DFT results

Compound, Symmetry, Case, Method, Result
Ba2Au4ZnGaIn2, "C222, no. 21", -1% equibiaxial strain in (001), r²SCAN, mean atomic volume 24.6 Å^3/atom
SbPTeSe2, "Cm, no. 8", -, r2SCAN+D3(BJ), "D_calc 5.288 g cm⁻³; average nearest-neighbor distance 2.540 Å; lattice parameter a 14.09 Å; unit-cell edge length b 3.910 Å; unit cell dimension c 10.06 Å; ∠(a, c) of the conventional cell 96.34 deg"